Simulation summary

According to r²SCAN, La$_3$Mg$_2$Sn (Cmmm, #65) has an elastic modulus c$_{11}$ of 83.2 GPa, an elastic modulus c$_{12}$ of 3.5 GPa, an elastic modulus c$_{13}$ of 34.0 GPa, an elastic modulus c$_{22}$ of 68.3 GPa, an elastic modulus c$_{23}$ of 40.9 GPa and an elastic modulus c$_{33}$ of 54.0 GPa.